DFT results

| formula | space group | method | shear modulus (Hill average) [GPa] | Young's modulus (Hill average) [GPa] | elastic constant C11 [GPa] | elastic constant C12 [GPa] | elastic constant C13 [GPa] | elastic constant C33 [GPa] |
|---|---|---|---|---|---|---|---|---|
| CaScBi2 | R-3m | SevenNet-l3i5 (machine-learned potential) | 10.51 | 28.86 | 49.32 | 26.43 | 35.64 | 52.90 |